{"compound": "O vacancy near the interface of SiO₂ deposited on the polar faces of GaN", "system": "depth 5.8 Å in a-SiO₂ from interface 1 with the Ga face (0001) of GaN, site with 2 Si neighbours", "method": "DFT-HSE06", "remark": "one site in one model; not converged with the cell's size; this method missed its lab check", "ε(+2/0) − E_VBM, GaN [eV]": 2.35, "(+2/0) charge transition level below the CBM of GaN [eV]": 0.86, "(+2/0) charge transition level above the VBM of amorphous SiO₂ [eV]": 3.41, "trap depth below the conduction band of amorphous SiO₂, +2/0 transition [eV]": 4.06}
{"compound": "N vacancy close to the GaN(0001)/Al₂O₃ interface", "system": "depth 4.1 Å in GaN, interface 1 = Ga-polar (0001) GaN meeting Al₂O₃, 4 Ga nearest neighbours", "method": "TASK", "remark": "one site in one model; the same calculation in HSE06 missed its lab check", "ε(+1/0) − E_VBM, GaN [eV]": 2.52, "ε(0/-1) − E_VBM, GaN [eV]": 2.56}